First-principles data

Pt2CuAl (space group P4/mmm), Si substituting for Al, 1 in 8 by HISS → density of states within about 0.4 eV of the Fermi energy 0.171 states/eV per atom
Nb6Mo5Pt (space group C2/m), neutral Mo-on-Nb antisite (next to 6 Mo, 6 Nb and 2 Pt), 24-atom cell by HSE06 hybrid DFT → density of states within about 0.4 eV of the Fermi energy 0.447 states/eV per atom